Calculated properties

crystal & space group & theory & result \\
\hline
Fe2TiO4 & C2/c & r2SCAN+U & electron density of states mass 1.1 m_e; effective density of conduction states at 300 K 2.8e+19 per cm³; distance to the next conduction band of its spin 0.39 eV; distance to the conduction bottom of the other spin 0.10 eV; hole mass 4.9 m_e; hole density of states mass 3.8 m_e \\
tetragonal SrAs$_4$ & P4$_1$2$_1$2 & r2SCAN+rVV10 & electron density of states mass 1.9 m_e; effective density of conduction states at 300 K 6.5e+19 per cm³; distance to the next conduction band 0.20 eV; hole mass 1.9 m_e; hole density of states mass 3.9 m_e; effective density of valence states at 300 K 2e+20 per cm³ \\
monoclinic KBi(CO$_3$)$_2$ & C2/c & r2SCAN & electron density of states mass 4.3 m_e; effective density of conduction states at 300 K 2.2e+20 per cm³; distance to the next conduction band 0.05 eV; hole mass 6.4 m_e; hole density of states mass 9.2 m_e; effective density of valence states at 300 K 7.1e+20 per cm³ \\
rhombohedral K$_2$CdSnBr$_6$ & R3 & r2SCAN+rVV10 & electron density of states mass 0.86 m_e; effective density of conduction states at 300 K 2e+19 per cm³; distance to the next conduction band 1.75 eV; hole mass 0.96 m_e; hole density of states mass 2.8 m_e; effective density of valence states at 300 K 1.2e+20 per cm³ \\
tetragonal Cd$_2$OSe & I-42d & r2SCAN & electron density of states mass 0.069 m_e; effective density of conduction states at 300 K 4.5e+17 per cm³; distance to the next conduction band 3.35 eV; hole mass 1.0 m_e; hole density of states mass 1.9 m_e; effective density of valence states at 300 K 6.5e+19 per cm³ \\
monoclinic Mn$_3$O$_5$(OH) & Cm & r2SCAN+U & electron density of states mass 5.7 m_e; effective density of conduction states at 300 K 3.4e+20 per cm³; distance to the next conduction band of its spin 0.20 eV; distance to the conduction bottom of the other spin 0.27 eV; hole mass 2.2 m_e; hole density of states mass 2.7 m_e \\
Ag2BiAsS4 & Imma & r2SCAN & electron density of states mass 0.75 m_e; effective density of conduction states at 300 K 1.6e+19 per cm³; distance to the next conduction band 0.06 eV; hole mass 0.36 m_e; hole density of states mass 0.64 m_e; effective density of valence states at 300 K 1.3e+19 per cm³ \\
monoclinic KSmGeSe$_4$ & P2$_1$ & r2SCAN+rVV10 & electron density of states mass 3.4 m_e; effective density of conduction states at 300 K 1.6e+20 per cm³; distance to the next conduction band 0.25 eV; hole mass 0.75 m_e; hole density of states mass 1.6 m_e; effective density of valence states at 300 K 5.3e+19 per cm³ \\
triclinic C$_9$H$_{14}$CdN$_3$NaO$_{10}$ & P-1 & r2SCAN+rVV10 & electron density of states mass 9.9 m_e; effective density of conduction states at 300 K 7.8e+20 per cm³; distance to the next conduction band 0.01 eV; hole mass 19 m_e; hole density of states mass 13 m_e; effective density of valence states at 300 K 1.2e+21 per cm³ \\
RbSnVCl6 & P312 & r2SCAN+U+rVV10 & electron density of states mass 4.5 m_e; effective density of conduction states at 300 K 2.4e+20 per cm³; distance to the next conduction band of its spin 1.53 eV; distance to the conduction bottom of the other spin 1.47 eV; hole mass 2.4 m_e; hole density of states mass 2.8 m_e \\
RbTlFeCl4 & P-1 & r2SCAN+U+rVV10 & electron density of states mass 15 m_e; effective density of conduction states at 300 K 1.4e+21 per cm³; distance to the next conduction band of its spin 0.00 eV; hole density of states mass 17 m_e; effective density of valence states at 300 K 1.7e+21 per cm³; distance to the next valence band of its spin 0.00 eV \\
monoclinic Zn$_3$PCl$_3$ & Pm & r2SCAN+rVV10 & electron density of states mass 0.31 m_e; effective density of conduction states at 300 K 4.4e+18 per cm³; distance to the next conduction band 0.62 eV; hole mass 0.47 m_e; hole density of states mass 1.0 m_e; effective density of valence states at 300 K 2.7e+19 per cm³ \\
orthorhombic CoInZrSe$_3$ & Cmcm & r2SCAN & electron density of states mass 1.5 m_e; effective density of conduction states at 300 K 4.7e+19 per cm³; distance to the next conduction band of its spin 0.02 eV; hole mass 0.47 m_e; hole density of states mass 0.75 m_e; effective density of valence states at 300 K 1.6e+19 per cm³ \\
orthorhombic K$_6$Pd$_3$Br$_4$Cl$_8$ & Amm2 & r2SCAN+rVV10 & electron density of states mass 1.3 m_e; effective density of conduction states at 300 K 3.9e+19 per cm³; distance to the next conduction band 0.27 eV; hole mass 3.8 m_e; hole density of states mass 5.1 m_e; effective density of valence states at 300 K 2.9e+20 per cm³ \\
Ruddlesden-Popper SrSm$_2$Al$_2$O$_7$ & - & r2SCAN & electron density of states mass 0.60 m_e; effective density of conduction states at 300 K 1.2e+19 per cm³; distance to the next conduction band 1.35 eV; hole mass 1.5 m_e; hole density of states mass 3.3 m_e; effective density of valence states at 300 K 1.5e+20 per cm³ \\
monoclinic Cs$_2$Ca$_2$NpO$_6$ & C2/m & r2SCAN & electron density of states mass 6.1 m_e; effective density of conduction states at 300 K 3.8e+20 per cm³; distance to the next conduction band of its spin 0.00 eV; distance to the conduction bottom of the other spin 0.12 eV; hole density of states mass 28 m_e; effective density of valence states at 300 K 3.7e+21 per cm³ \\